Calculated properties

Q: What does DFT-r2SCAN give for boron phosphide (space group F4̄3m, No. 216) (in shear on (111) along [-1-12], other stresses relaxed)?
A: The interatomic distance of the most elongated B-P neighbor pair at 17.5% applied shear strain is 2.011 Å, the interatomic distance of the most elongated B-P neighbor pair at 21% applied shear strain is 2.037 Å, the interatomic distance of the most elongated B-P neighbor pair at 24.5% applied shear strain is 2.072 Å, the interatomic distance of the most elongated B-P neighbor pair at 26.2% applied shear strain is 2.101 Å, the interatomic distance of the most elongated B-P neighbor pair at 28% applied shear strain is 2.133 Å and the interatomic distance of the most elongated B-P neighbor pair at 31.5% applied shear strain is 2.280 Å.